| crystal | space group | functional | lowest zone-centre optic mode frequency (negative when imaginary) [1/cm] |
|---|---|---|---|
| GaV | Cmcm | PET-MAD-S 1.6 (machine-learned potential) | 59.03 |
| Cd3Au4Hf2 | P-3m1 | PET-MAD-S 1.6 (machine-learned potential) | 41.38 |